DFT results

| Crystal | Symmetry | Case | Theory | Remark | Result |
|---|---|---|---|---|---|
| the Cu vacancy on Al/Cu-terminated C2/m CuAl(001) | - | ideal cut, lowest-energy termination, cell with β = 125° | RPBE | not checked against measurements | effective formation energy (against the bulk, stoichiometric crystal at 300 °C) 0.22 eV |
| Al adatom on the Os2Al3-type Ru2Al3(103) surface with mixed Al/Ru termination | - | most stable termination, unreconstructed | DFT-PBEsol | not checked against measurements; uses lower magnetic states in which it wasn't relaxed | effective formation energy (against the bulk, stoichiometric crystal at 300 °C) 0.32 eV |
| the Al vacancy on Al/Y-terminated D019 Al3Y(10-10) | - | ideal cut, lowest-energy termination | DFT-PBEsol | not checked against measurements | effective formation energy (against the bulk, stoichiometric crystal at 300 °C) 1.10 eV |
| the Al adatom on La-terminated C15 Al2La(111) | - | ideal cut | RPBE | not checked against measurements; another, rearranged cut of this plane is lower; this ideal face wouldn't be stable in equilibrium | effective formation energy (against the bulk, stoichiometric crystal at 300 °C) 0.93 eV |
| Hf2Si | #140 | Hf_Si-V_Si pair | RPBE | the same calculation in r2SCAN missed its lab check on diffusion in compounds | effective formation energy (stoichiometric crystal at 300 °C) 5.31 eV |
| Cu adatom on Al-terminated θ-CuAl2(211) | - | most stable termination, unreconstructed | DFT-PBEsol | not checked against measurements; this ideal face wouldn't be stable in equilibrium | effective formation energy (against the bulk, stoichiometric crystal at 300 °C) 0.13 eV |
| the Al adatom on Ca-terminated C15 Al2Ca(111) | - | top atoms shifted to the lowest form found in the cut's own cell | RPBE | not checked against measurements; uses lower magnetic states in which it wasn't relaxed; this form of the face wouldn't be stable in equilibrium | effective formation energy (against the bulk, stoichiometric crystal at 300 °C) 0.82 eV |
| Al vacancy on Al-terminated D513 Ni2Al3(0001) | - | most stable termination, unreconstructed | DFT-r2SCAN | not checked against measurements; this ideal face wouldn't be stable in equilibrium | effective formation energy (against the bulk, stoichiometric crystal at 300 °C) 1.65 eV |